r2SCAN+rVV10 run on TaOI2 [No. 12], (100) surface finished: VBM depth below vacuum (semi-local functional) = 5.12 eV, χ (semilocal DFT) = 4.02 eV
r2SCAN+rVV10 run on PbMgGe2Cl14 [No. 163], (0001) surface finished: VBM depth below vacuum (semi-local functional) = 8.35 eV, χ (semilocal DFT) = 6.28 eV
r2SCAN+rVV10 run on KScSeS [P3m1], (01-12) surface finished: VBM depth below vacuum (semi-local functional) = 4.42 eV, χ (semilocal DFT) = 2.58 eV
r2SCAN+rVV10 run on Pb2HfO6 [No. 136], (110) surface finished: VBM depth below vacuum (semi-local functional) = 7.93 eV, χ (semilocal DFT) = 6.55 eV
r2SCAN+rVV10 run on LiMgCl3 [No. 162], (0001) surface, atoms: as cut finished: VBM depth below vacuum (semi-local functional) = 7.84 eV, χ (semilocal DFT) = 1.82 eV
r2SCAN+rVV10 run on NbBrCl [No. 216], (100) surface finished: VBM depth below vacuum (semi-local functional) = 4.30 eV, χ (semilocal DFT) = 2.54 eV
r2SCAN+rVV10 run on ScGaS3 [Cmc21], (010) surface finished: VBM depth below vacuum (semi-local functional) = 6.77 eV, χ (semilocal DFT) = 4.81 eV
r2SCAN+rVV10 run on InSbO4 [P2/c], (010) surface finished: VBM depth below vacuum (semi-local functional) = 7.69 eV, χ (semilocal DFT) = 6.08 eV
r2SCAN meta-GGA run on LaLuAl2O6 [No. 146], (11-20) surface, against: SiC finished: VBM depth below vacuum (semi-local functional) = 6.84 eV, χ (semilocal DFT) = 1.28 eV
r2SCAN+rVV10 run on Be2InF7 [No. 4], (001) surface, against: InP finished: VBM depth below vacuum (semi-local functional) = 10.70 eV, χ (semilocal DFT) = 3.88 eV
r2SCAN+rVV10 run on CsAs4O6F [C2/m], (001) surface finished: VBM depth below vacuum (semi-local functional) = 5.65 eV, χ (semilocal DFT) = 2.15 eV
r2SCAN+rVV10 run on schiavinatoite (NbBO4), (101) surface finished: VBM depth below vacuum (semi-local functional) = 7.33 eV, χ (semilocal DFT) = 4.19 eV
r2SCAN+rVV10 run on CdGa2S4 [No. 82], (102) surface finished: VBM depth below vacuum (semi-local functional) = 6.98 eV, χ (semilocal DFT) = 4.15 eV
r2SCAN+rVV10 run on ZnPdSb2F16 [No. 2], (001) surface finished: VBM depth below vacuum (semi-local functional) = 10.74 eV, χ (semilocal DFT) = 8.62 eV
r2SCAN meta-GGA run on InAlF6 [No. 148], (01-12) surface, against: InP finished: VBM depth below vacuum (semi-local functional) = 11.36 eV, χ (semilocal DFT) = 5.08 eV
r2SCAN+rVV10 run on half-Heusler HfPtGe [F-43m], (110) surface finished: VBM depth below vacuum (semi-local functional) = 4.57 eV, χ (semilocal DFT) = 3.28 eV